## amorphous In-Ga-Zn oxide (In:Ga:Zn = 3:2:1), O atom (bonded to 1 In, 1 Ga and 2 Zn; 3.49 Å from the defect) at an O vacancy (charge +2; the missing O was bonded to 1 In, 2 Ga and 1 Zn; nearest metals Zn at 2.4 Å, Ga at 2.5 Å, In at 2.8 Å, Ga at 2.9 Å and Ga at 3.5 Å)
DFT (r2SCAN) results
remark: not checked against measurements; a learned potential made the glass; without the cell's charged background, about 0.2 eV higher per unit of positive charge; with the core hole its sign may differ
initial-state oxygen 1s core-electron binding energy minus its mean value in the film without defects: 0.59 eV
O 1s binding energy shift in the initial-state approximation, relative to the same atom without the defect: 0.04 eV

## a-In-Zn-O (cation ratio In:Zn = 1:2), O atom (bonded to 2 In and 2 Zn; 3.36 Å from the defect) (the higher in shift of 2 such) at an O vacancy (charge +2; the missing O was bonded to 2 In and 2 Zn; nearest metals Zn at 2.3 Å, Zn at 2.3 Å, In at 2.7 Å, In at 3.0 Å and Zn at 3.0 Å)
DFT (r2SCAN) results
remark: not checked against measurements; a learned potential made the glass; without the cell's charged background, about 0.2 eV higher per unit of positive charge; with the core hole its sign may differ
initial-state oxygen 1s core-electron binding energy minus its mean value in the film without defects: 0.18 eV
O 1s binding energy shift in the initial-state approximation, relative to the same atom without the defect: 0.03 eV

## amorphous In-Ga oxide (In:Ga = 1:2), O atom (bonded to 2 In and 1 Ga; to 2 In and 2 Ga without the defect; 3.10 Å from the defect) at interstitial H (charge +1; as a hydroxyl; nearest metals Ga at 2.2 Å, Ga at 2.4 Å, Ga at 2.5 Å, In at 2.9 Å and Ga at 3.3 Å)
DFT (r2SCAN) results
remark: not checked against measurements; a learned potential made the glass; without the cell's charged background, about 0.2 eV higher per unit of positive charge; with the core hole its sign may differ
initial-state oxygen 1s core-electron binding energy minus its mean value in the film without defects: 0.09 eV
O 1s binding energy shift in the initial-state approximation, relative to the same atom without the defect: -0.55 eV

## a-InGaZnO (In:Ga:Zn = 5:1:6), O atom (bonded to 2 In, 1 Ga and 1 Zn; 3.08 Å from the defect) at an O vacancy holding one H (charge +1; as H on metal; the missing O was bonded to 2 In and 1 Ga; nearest metals Ga at 1.8 Å, In at 2.5 Å, In at 2.5 Å, Zn at 3.2 Å and In at 3.6 Å)
DFT (r2SCAN) results
remark: not checked against measurements; a learned potential made the glass; without the cell's charged background, about 0.2 eV higher per unit of positive charge; with the core hole its sign may differ
initial-state oxygen 1s core-electron binding energy minus its mean value in the film without defects: 0.01 eV
O 1s binding energy shift in the initial-state approximation, relative to the same atom without the defect: -0.08 eV

## a-In-Ga-O (cation ratio In:Ga = 2:1), O atom (bonded to 4 In; 3.34 Å from the defect) at an O vacancy (charge 0; the missing O was bonded to 3 In; nearest metals In at 1.6 Å, In at 1.9 Å, In at 2.3 Å, In at 3.3 Å and In at 3.5 Å)
DFT (r2SCAN) results
remark: not checked against measurements; a learned potential made the glass; with the core hole its sign may differ
initial-state oxygen 1s core-electron binding energy minus its mean value in the film without defects: -0.06 eV
O 1s binding energy shift in the initial-state approximation, relative to the same atom without the defect: 0.04 eV

## amorphous In-Ga-Zn oxide (In:Ga:Zn = 1:2:1), O atom (bonded to 1 In and 2 Ga; 3.17 Å from the defect) at interstitial H (charge -1; as a hydroxyl; nearest metals In at 2.6 Å, In at 2.6 Å, Ga at 2.7 Å, Ga at 2.8 Å and Ga at 3.0 Å)
DFT (r2SCAN) results
remark: not checked against measurements; a learned potential made the glass; metals trap two of the electrons, and in HSE06 such forms are almost never as stable as charge +1; includes a lasting rearrangement of the glass; without the cell's charged background, about 0.2 eV higher per unit of positive charge; with the core hole its sign may differ
initial-state oxygen 1s core-electron binding energy minus its mean value in the film without defects: 0.14 eV
O 1s binding energy shift in the initial-state approximation, relative to the same atom without the defect: 0.23 eV

## a-In-Ga-O (cation ratio In:Ga = 1:1), O atom (bonded to 2 In and 1 Ga; 1.66 Å from the defect) at interstitial H (charge +1; as a hydroxyl; nearest metals In at 2.4 Å, Ga at 2.4 Å, Ga at 2.5 Å, In at 2.6 Å and In at 3.8 Å)
DFT (r2SCAN) results
remark: not checked against measurements; a learned potential made the glass; without the cell's charged background, about 0.2 eV higher per unit of positive charge; with the core hole its sign may differ
initial-state oxygen 1s core-electron binding energy minus its mean value in the film without defects: 0.40 eV
O 1s binding energy shift in the initial-state approximation, relative to the same atom without the defect: 0.58 eV

## a-InGaZnO (In:Ga:Zn = 4:1:1), O atom (bonded to 3 In and 1 Zn; 2.81 Å from the defect) at an O vacancy (charge +2; the missing O was bonded to 2 In and 1 Ga; nearest metals Ga at 2.2 Å, In at 2.3 Å, In at 2.4 Å, Zn at 3.0 Å and In at 3.0 Å)
DFT (r2SCAN) results
remark: not checked against measurements; a learned potential made the glass; includes a lasting rearrangement of the glass; without the cell's charged background, about 0.2 eV higher per unit of positive charge; with the core hole its sign may differ
initial-state oxygen 1s core-electron binding energy minus its mean value in the film without defects: 0.09 eV
O 1s binding energy shift in the initial-state approximation, relative to the same atom without the defect: 0.20 eV

## a-InGaZnO (In:Ga:Zn = 1:3:6), O atom (bonded to 1 In and 3 Zn; 3.87 Å from the defect) at interstitial H (charge +1; as a hydroxyl; nearest metals Zn at 2.3 Å, Zn at 2.4 Å, Zn at 2.5 Å, Zn at 2.6 Å and In at 2.8 Å)
DFT (r2SCAN) results
remark: not checked against measurements; a learned potential made the glass; includes a lasting rearrangement of the glass; without the cell's charged background, about 0.2 eV higher per unit of positive charge; with the core hole its sign may differ
initial-state oxygen 1s core-electron binding energy minus its mean value in the film without defects: 0.58 eV
O 1s binding energy shift in the initial-state approximation, relative to the same atom without the defect: 0.30 eV

## amorphous In-Ga-Zn oxide (In:Ga:Zn = 1:4:1), O atom (bonded to 2 Ga and 1 Zn; 3.54 Å from the defect) at interstitial H (charge -1; as a hydroxyl; nearest metals Ga at 2.4 Å, Zn at 2.5 Å, Ga at 2.8 Å, In at 2.8 Å and Zn at 3.0 Å)
DFT (r2SCAN) results
remark: not checked against measurements; a learned potential made the glass; metals trap two of the electrons, and in HSE06 such forms are almost never as stable as charge +1; without the cell's charged background, about 0.2 eV higher per unit of positive charge; with the core hole its sign may differ
initial-state oxygen 1s core-electron binding energy minus its mean value in the film without defects: 0.20 eV
O 1s binding energy shift in the initial-state approximation, relative to the same atom without the defect: 0.12 eV

## a-InGaZnO (In:Ga:Zn = 1:1:2), O atom (bonded to 1 In and 2 Zn; 3.14 Å from the defect) at interstitial H (charge +1; as a hydroxyl; nearest metals Ga at 2.5 Å, In at 2.7 Å, Zn at 2.7 Å, Zn at 2.7 Å and Zn at 2.9 Å)
DFT (r2SCAN) results
remark: not checked against measurements; a learned potential made the glass; without the cell's charged background, about 0.2 eV higher per unit of positive charge; with the core hole its sign may differ
initial-state oxygen 1s core-electron binding energy minus its mean value in the film without defects: -0.52 eV
O 1s binding energy shift in the initial-state approximation, relative to the same atom without the defect: 0.09 eV

## a-In-Zn-O (cation ratio In:Zn = 1:3), O atom (bonded to 1 In and 3 Zn; 3.57 Å from the defect) at interstitial H (charge -1; as a hydroxyl; nearest metals Zn at 2.4 Å, Zn at 2.9 Å, In at 2.9 Å, Zn at 2.9 Å and In at 3.0 Å)
DFT (r2SCAN) results
remark: not checked against measurements; a learned potential made the glass; it may ionize in a larger cell; metals trap two of the electrons, and in HSE06 such forms are almost never as stable as charge +1; includes a lasting rearrangement of the glass; without the cell's charged background, about 0.2 eV higher per unit of positive charge; with the core hole its sign may differ
initial-state oxygen 1s core-electron binding energy minus its mean value in the film without defects: -0.09 eV
O 1s binding energy shift in the initial-state approximation, relative to the same atom without the defect: 0.15 eV